{"formula": "SiC2N2O6F6", "sg": "P-3m1", "xc": "r²SCAN+rVV10", "net magnetic moment μ [μB per atom]": 0.00}
{"formula": "Cu2GeO3", "sg": "P-1", "xc": "r2SCAN", "net magnetic moment μ [μB per atom]": 0.00}
{"formula": "GeTe2", "sg": "Fdd2", "xc": "r2SCAN", "net magnetic moment μ [μB per atom]": 0.00}
{"formula": "DyPaNi2B8", "sg": "Pmc21", "xc": "r2SCAN", "remark": "4f moments left out; the magnetic order is undecided", "net magnetic moment μ [μB per atom]": 0.00}
{"formula": "TiNb4BeZn2", "sg": "I4/mcm", "xc": "PBEsol", "net magnetic moment μ [μB per atom]": 0.00}
{"formula": "Rb2Al4SnTe8", "sg": "C2", "xc": "r2SCAN", "net magnetic moment μ [μB per atom]": 0.00}
{"formula": "Tb3Al", "sg": "P63/mmc", "xc": "r2SCAN", "remark": "4f moments left out", "net magnetic moment μ [μB per atom]": 0.00}
{"formula": "Ga3Mo4Se10S", "sg": "P321", "xc": "r²SCAN+rVV10", "net magnetic moment μ [μB per atom]": 0.00}
{"formula": "Ca3SnTe4", "sg": "Pm-3m", "xc": "r²SCAN+rVV10", "net magnetic moment μ [μB per atom]": 0.00}
{"formula": "NOF3", "sg": "R3m", "xc": "HSE06+D3", "net magnetic moment μ [μB per atom]": 0.00}
{"formula": "ScPt3B", "sg": "Cmm2", "xc": "r2SCAN", "net magnetic moment μ [μB per atom]": 0.00}
{"formula": "Rb2AgTaSe4", "sg": "Fddd", "xc": "r²SCAN+rVV10", "net magnetic moment μ [μB per atom]": 0.00}